Calculated properties

With HSE06-D3(BJ) on r²SCAN+rVV10 geometries, we obtain for a bilayer of boron phosphide on MoSSe (S-Mo-Se from the bottom) in AbA Ab stacking (registry given bottom first, anions in caps, strained to a shared lattice constant a) (remark: not checked against measurements) a Δφ (electrostatic potential in vacuum, above minus below) of 860.6 mV. Calculations on a parallel bilayer of GaSe-type AlSe on PtSe2 in AbC CaaC stacking (registry given bottom first, anions in caps, strained to a shared lattice constant a) with rev-vdW-DF2 (remark: not checked against measurements) yield a Δφ (electrostatic potential in vacuum, above minus below) of 120.1 mV. Calculations on a bilayer of GaSe-type GaInS2 (S-Ga-In-S from the bottom) in AbbA BccB stacking (anion positions in capital letters, lowest atomic plane first) with r²SCAN+rVV10 (remark: not checked against measurements) yield a Δφ (electrostatic potential in vacuum, above minus below) of -787.7 mV and a Δne transferred from the lower to the upper layer of -0.31 ×10¹² cm⁻². Calculations on the bilayer with SnSe2 below and ZrSSe above, AbC CaB stacking, ZrSSe layered Se-Zr-S from the bottom (registry given bottom first, anions in caps, strained to a shared lattice constant a) with rev-vdW-DF2 (remark: not checked against measurements) yield a Δφ (electrostatic potential in vacuum, above minus below) of -60.3 mV. With HSE06-D3(BJ) on r²SCAN+rVV10 geometries, we obtain for a MoS2 multilayer of 6 layers stacked AbA/CaC/BcB/CaC/AbA/BcB from the bottom up (anion positions in capital letters, lowest atomic plane first) (remark: not checked against measurements) a Δφ (electrostatic potential in vacuum, above minus below) of -51.5 mV and a 2D electric polarization along the upward surface normal of -0.456 pC/m. With rev-vdW-DF2, we obtain for a bilayer of α-In2Se3-type In2Te3 (fourfold side down) in AbBcA CbBaC stacking (anion positions in capital letters, lowest atomic plane first) (remark: not checked against measurements; rough, as the gap is nearly or fully closed; a layer's own planes slip at some shifts, so it may keep its form only by symmetry) a Δφ (electrostatic potential in vacuum, above minus below) of -1393.0 mV, an interlayer shear mode frequency in the rigid-layer approximation of 12.0 cm-1 and a wavenumber of the rigid-layer breathing mode of 18.7 cm-1. Calculations on a bilayer of MoSiGeN4 (N-Ge-N-Mo-N-Si-N from the bottom) on WSi2N4 in AbBcBbA CaAbAaC stacking (registry given bottom first, anions in caps, strained to a shared lattice constant a) with HSE06-D3(BJ) on r²SCAN+rVV10 geometries (remark: not checked against measurements) yield a Δφ (electrostatic potential in vacuum, above minus below) of 498.6 mV. Calculations on a bilayer of ZrSSe (Se-Zr-S from the bottom) on GaSe in AbbA AbC stacking (registry given bottom first, anions in caps, strained to a shared lattice constant a) with rev-vdW-DF2 (remark: not checked against measurements) yield a Δφ (electrostatic potential in vacuum, above minus below) of -110.9 mV.